First-principles data

Formula, Symmetry, System, Method, Remark, Adsorption energy of CO in the random phase approximation [eV]
tetragonal Zr8N5 (zirconium nitride), "P-4m2, tetragonal", (001) face, "RPA, on RPBE's structures", -, -3.43
monoclinic Ti8ON3(11-1) slab, "C2/m, monoclinic", -, "RPA, on RPBE's structures", -, -2.34
rhombohedral MgZr2N (magnesium zirconium nitride), "R-3m, rhombohedral", (0001) face, "RPA, on RPBE's structures", -, -2.30
monoclinic Ti2V2C3 (titanium vanadium carbide), "C2/m, monoclinic", (31-1) face, "RPA, on RPBE's structures", -, -1.41
hexagonal Cu3Ga intermetallic, "P63/mmc, hexagonal", (0001) face, "RPA, on RPBE's structures", relaxed again to a volume 9% larger than its try's, -0.19
orthorhombic Zr3GaN (zirconium gallium nitride), "Cmcm, orthorhombic", (001) face, "RPA, on RPBE's structures", -, -2.54
orthorhombic TiTa2Mo intermetallic, "Immm, orthorhombic", (112) face, "RPA, on RPBE's structures", -, -2.41
ZrTaN, P4/nmm, "(001) surface, sites: 2", "RPA, on RPBE's structures", -, -0.50
Y2AgTe, Cmcm, (010) surface, "RPA, on RPBE's structures", -, -0.44
orthorhombic Sc2ZrN3 (scandium zirconium nitride), "Immm, orthorhombic", (101) face, "RPA, on RPBE's structures", -, -1.10
NbV2P, Cmcm, (001) surface, "RPA, on RPBE's structures", -, -3.45
stannite CuZn2GaSe4(001) slab, -, sites: 1, "RPA, on RPBE's structures", -, -0.07
CaF2-type PtGa2(111) slab, -, -, "RPA, on RPBE's structures", -, -0.29
Hf3GaN, Cmcm, (001) surface, "RPA, on RPBE's structures", -, -2.46
hexagonal YRh6Sb4 (yttrium rhodium antimonide), "P-6m2, hexagonal", (0001) face, "RPA, on RPBE's structures", -, -2.02
monoclinic La2Mo2C3 (lanthanum molybdenum carbide), "C2/m, monoclinic", (31-1) face, "RPA, on RPBE's structures", -, -1.85
rhombohedral CaCdO2 (calcium cadmium oxide), "R-3m, rhombohedral", "(10-14) face, sites: 1", the study of adsorption in the RPA (on RPBE's orbitals and r²SCAN+rVV10's structures), -, 0.25
B2 NiGa(110) slab, -, sites: 1, "RPA, on RPBE's structures", -, -0.61
orthorhombic Dy4Ni3Ir intermetallic, "Pmm2, orthorhombic", (001) face, "RPA, on RPBE's structures", -, -1.67
CaPd3P, P4/nmm, (001) surface, "RPA, on RPBE's structures", -, -1.25
tetragonal PrAu2Si2 (praseodymium gold silicide), "I4/mmm, tetragonal", (112) face, "RPA, on RPBE's structures", -, -0.45
rhombohedral La2Rh3Cu intermetallic, "R-3m, rhombohedral", (10-11) face, "RPA, on RPBE's structures", -, -2.06
Ni2GaGe3, R3m, "(0001) surface, sites: 2", "RPA, on RPBE's structures", -, -0.11
gamma-TiAl(101) slab, -, -, "RPA, on RPBE's structures", -, -1.32
monoclinic Ti3Nb2C4 (titanium niobium carbide), "C2/m, monoclinic", (31-2) face, "RPA, on RPBE's structures", -, -2.26
rhombohedral Hf2Mo2C3 (hafnium molybdenum carbide), "R-3m, rhombohedral", "(0001) face, sites: 2", "RPA, on RPBE's structures", -, -1.79
Ta2AlC MAX phase(0001) slab, -, -, "RPA, on RPBE's structures", -, -2.18
tetragonal Ti4CO(101) slab, "I41md, tetragonal", -, "RPA, on RPBE's structures", -, -3.45
Ti6IrZn, Pm-3, (100) surface, "RPA, on RPBE's structures", -, -2.61
AgGe3Te4, Pm, "(10-1) surface, sites: 1", the study of adsorption in the RPA (on RPBE's orbitals and r²SCAN+rVV10's structures), -, 0.10
chalcopyrite BeSnP2(110) slab, -, sites: 1, the study of adsorption in the RPA (on RPBE's orbitals and r²SCAN's structures), -, -0.21
monoclinic Zr3NiGe3 (zirconium nickel germanide), "C2/m, monoclinic", (001) face, "RPA, on RPBE's structures", -, -1.14